At the r2SCAN+rVV10 level, a polar o-phase (Pca21) ZrO₂ (001) film with 6 layers of metal ions and vacuum on both sides (polar axis along c, uptake of 1 NH₃ per face per 27 Å² cell, face polarity as cut) (remark: not checked against measurements; the film left that phase as it relaxed, and what it became depends on the search) shows a bulk-referenced out-of-plane strain between cation planes 1 and 2 (labeled from the face with positive bound polarization charge) of -10.1 %, a bulk-referenced out-of-plane strain between cation planes 2 and 3 (labeled from the face with positive bound polarization charge) of 12.1 %, a bulk-referenced out-of-plane strain between cation planes 3 and 4 (labeled from the face with positive bound polarization charge) of -9.0 %, a bulk-referenced out-of-plane strain between cation planes 4 and 5 (labeled from the face with positive bound polarization charge) of 12.1 % and a bulk-referenced out-of-plane strain between cation planes 5 and 6 (labeled from the face with positive bound polarization charge) of -10.1 %.